Simulation summary

DFT-r2SCAN predicts that BiPbSbTe₄ [#166] has a theoretical band gap of 0.8 eV. DFT (LDA) predicts that Ga₂IrCo₂ [#123] has a theoretical band gap of 0.0 eV.